Computed values

Y<sub>6</sub>AgAl<sub>3</sub> in P2<sub>1</sub>/m by r2SCAN -> total magnetic moment per atom 0.1 μ_B/atom
Fe<sub>7</sub>Si in I4/mmm by r2SCAN -> total magnetic moment per atom 2.2 μ_B/atom
Cs4PaNp3S12 in Im-3m by r²SCAN+rVV10 -> total magnetic moment per atom 0.3 μ_B/atom
FeSc<sub>2</sub>SnO<sub>6</sub> in P1 by r²SCAN+U -> total magnetic moment per atom 0.0 μ_B/atom
Tl<sub>5</sub>PaS<sub>4</sub> in C2/m by r²SCAN+rVV10 -> total magnetic moment per atom 0.0 μ_B/atom
Th<sub>3</sub>VN<sub>6</sub> in Cmc2<sub>1</sub> by r2SCAN -> total magnetic moment per atom 0.1 μ_B/atom
RbPbCrF<sub>6</sub> in P3 by r²SCAN+U -> total magnetic moment per atom 0.3 μ_B/atom
Ti<sub>4</sub>Co<sub>3</sub>Cu in Pmmm by r2SCAN -> total magnetic moment per atom 0.2 μ_B/atom
HfCoPd<sub>2</sub> in P4/mmm by r2SCAN -> total magnetic moment per atom 0.0 μ_B/atom
CuI<sub>3</sub> in P-1 by r²SCAN+rVV10 -> total magnetic moment per atom 0.0 μ_B/atom
Rb2NaZnAs2 in Ibam by r²SCAN+rVV10 -> total magnetic moment per atom 0.1 μ_B/atom
Ca3Am2Sb3O14 in C2/m by r2SCAN -> total magnetic moment per atom 0.5 μ_B/atom